Calculations on SiHN(CH₃)₂* dissociation to SiN(CH₃)₂* + H* on the CoSi₂(110) surface exposing both Co and Si with harmonic transition-state theory on RPBE//rev-vdW-DF2 yield a log10 k_fwd (s⁻¹) at 200 °C of 12.7, a log10 k_fwd (s⁻¹) at 300 °C of 12.8, a log10 k_fwd (s⁻¹) at 400 °C of 12.8 and a log10 of the reverse rate coefficient in s⁻¹ per surface site at 300 °C, for unit coverages of the reacting species of 9.1.

With harmonic transition-state theory on r2SCAN+rVV10//rev-vdW-DF2, we obtain for the reaction Rh(cod)(Cp)* → Rh(cyclo[CCH2CH2CHCHCH2CH2CH])(Cp)* + H* on Rh(211) precovered with 7.9 NH per nm² (1.78 nm² cell, cod: 1,5-cyclooctadiene) (remark: the same calculation in rev-vdW-DF2 missed its lab check on clean surfaces' barriers; the slab's lower magnetic state isn't used; may be too fast, as any rise to the separated fragments isn't counted) a log10 k_fwd (s⁻¹) at 200 °C of -0.2, a log10 k_fwd (s⁻¹) at 300 °C of 2.0, a log10 k_fwd (s⁻¹) at 400 °C of 3.6 and a log10 of the probability of reaction per impinging gas molecule at 300 °C, provided the layer does not block it of -5.1.